NaAgBi2O6 in R3 | r²SCAN (remark: doubtful: it includes the strain energy of another functional's geometry) | energy of mixing from AgBiO3 and NaBiO3 in the R-3 structure 1.293 meV/atom